{"formula": "Mo3S3I", "sg": "R-3", "case": "neutral S interstitial, 28-atom cell, from the pure elements", "xc": "PBEsol", "formation energy E_f [eV]": 2.15}